Simulation summary

BEEF-vdW run on (100) LaPdGaAl₂ surface (space group Imm2), 8.6 Å film finished: vacuum work function = 4.0 eV
rev-vdW-DF2 run on (001) LaRhSi₂ surface (space group Cmcm), 6.3 Å film finished: vacuum work function = 4.0 eV
rev-vdW-DF2 run on (001) BaMgAg surface (space group Pnma), 17.9 Å film finished: vacuum work function = 2.4 eV
r²SCAN+SOC run on Au3Cu2In (space group Cmmm), (010) surface, 12.9 Å film finished: vacuum work function = 4.6 eV
MS-B86bl run on (101) Hf₂Ge surface (space group I4/mcm), 10.2 Å film finished: vacuum work function = 3.4 eV
GAM run on ZrTiB4 (space group P6/mmm), (11-20) surface, 6.2 Å film finished: vacuum work function = 4.0 eV
DFT (PBEsol) run on (110) RhIn₂ surface (space group Fm3̄m), 11.1 Å film finished: vacuum work function = 4.3 eV
HSE12s run on Ba2Sr8Mg (space group C2/m), (001) surface, 8.7 Å film finished: vacuum work function = 2.7 eV